Calculations on Pm-3m SrHg(111) on P63/mmc Ti3Al(0001) with r²SCAN+rVV10 yield a work of separation of 2.05 J/m², a shortest distance across of 2.78 Å and a contact potential of -1.35 eV.

Calculations on SrAg₅ (0001) [P6/mmm] covered by SrNb₄O₆ (001) [P4/mmm] with r²SCAN+rVV10 yield a work of separation of 1.18 J/m², a shortest distance across of 2.59 Å and a contact potential of -0.83 eV.